InSc4YN6 [P3m1]
functional: DFT-r2SCAN
a-axis lattice constant: 3.257 Å
c-axis lattice parameter: 15.82 Å

HgMgSe2 [P1], zinc-for-mercury substitution (site 1 of 2), sublattice concentration 1/8
functional: DFT-r2SCAN
a-axis lattice constant: 4.039 Å
cell parameter along the b axis: 6.683 Å
c-axis lattice parameter: 8.028 Å
mean dopant–neighbour distance over the 3 closest atoms: 2.443 Å
relative change in mean atomic volume: -1.317 %

BiAu3Mg2 [P4/mmm], germanium-for-bismuth substitution, sublattice concentration 1/4
functional: DFT-r2SCAN
a-axis lattice constant: 3.310 Å
c-axis lattice parameter: 10.57 Å
mean dopant–neighbour distance over the 14 closest atoms: 3.248 Å
relative change in mean atomic volume: -2.312 %

Cs2GeSe3 [C2/m], I substituting for Se (site 1 of 3), 1 in 18
functional: DFT-HSE06
a-axis lattice constant: 14.65 Å
cell parameter along the b axis: 7.568 Å
c-axis lattice parameter: 10.69 Å
mean dopant–neighbour distance over the 2 closest atoms: 2.931 Å
relative change in mean atomic volume: 2.001 %

GaZr2Sb3 [P-4m2], tungsten-for-zirconium substitution, sublattice concentration 1/8
functional: DFT-r2SCAN
a-axis lattice constant: 3.908 Å
c-axis lattice parameter: 8.683 Å
mean dopant–neighbour distance over the 9 closest atoms: 2.917 Å
relative change in mean atomic volume: -2.176 %

Zr2I5Cl [Amm2]
functional: r²SCAN+D3(BJ)
a-axis lattice constant: 6.547 Å
cell parameter along the b axis: 12.75 Å
c-axis lattice parameter: 7.218 Å

Rh6HfSiP3 [P-6], carbon-for-phosphorus substitution, doped with 16.7% carbon
functional: DFT-r2SCAN
a-axis lattice constant: 6.902 Å
c-axis lattice parameter: 3.674 Å
mean dopant–neighbour distance over the 4 closest atoms: 2.073 Å
relative change in mean atomic volume: -1.652 %

Zr3Cu5 [P4/mmm]
functional: DFT-r2SCAN
a-axis lattice constant: 3.252 Å
c-axis lattice parameter: 11.92 Å
crystal density: 7.792 g cm⁻³
⟨d_NN⟩: 2.674 Å
average distance d_avg from Zr to the 9 nearest atoms: 2.792 Å

InScS2 [P6_3/mmc], phosphorus-for-sulfur substitution, sublattice concentration 1/16
functional: DFT-r2SCAN
remark: doubtful: the cells may differ in a second way, such as a distortion that only some of them made, so their differences needn't come from the stated change
a-axis lattice constant: 3.748 Å
c-axis lattice parameter: 15.20 Å
mean dopant–neighbour distance over the 3 closest atoms: 2.697 Å
relative change in mean atomic volume: 2.618 %

h-Al2Ti, vanadium-for-titanium substitution, sublattice concentration 1/12
functional: DFT-r2SCAN
a-axis lattice constant: 3.907 Å
cell parameter along the b axis: 12.07 Å
c-axis lattice parameter: 3.969 Å
mean dopant–neighbour distance over the 12 closest atoms: 2.794 Å
relative change in mean atomic volume: -0.753 %

PtSn3S3Se5 [P3m1]
functional: r²SCAN+rVV10
a-axis lattice constant: 3.733 Å
c-axis lattice parameter: 23.68 Å

SnGe11 [Cm], In substituting for Sn, 1 in 4
functional: DFT-r2SCAN
a-axis lattice constant: 17.79 Å
cell parameter along the b axis: 4.048 Å
c-axis lattice parameter: 8.145 Å
mean dopant–neighbour distance over the 4 closest atoms: 2.578 Å
relative change in mean atomic volume: -0.100 %

Ag2ThNa2Se4 [C2/m]
functional: DFT-r2SCAN
a-axis lattice constant: 15.42 Å
cell parameter along the b axis: 4.235 Å
c-axis lattice parameter: 7.852 Å

AlGaRu4Sc2 [P4/mmm]
functional: DFT-r2SCAN
a-axis lattice constant: 4.369 Å
c-axis lattice parameter: 6.187 Å

Cd2SeTe [Pmm2], Cl substituting for Se (site 2 of 3), 1 in 6
functional: DFT-r2SCAN
a-axis lattice constant: 4.547 Å
cell parameter along the b axis: 4.521 Å
c-axis lattice parameter: 18.92 Å
mean dopant–neighbour distance over the 4 closest atoms: 2.807 Å
relative change in mean atomic volume: 1.504 %

Ba2TiMnSe6, (10-10) film, about 12 Å thick
functional: DFT-PBEsol
remark: not the ground state
a-axis lattice constant: 5.844 Å
cell parameter along the b axis: 6.909 Å
⟨d_NN⟩: 2.613 Å
height difference Δz between the highest and lowest atoms: 10.10 Å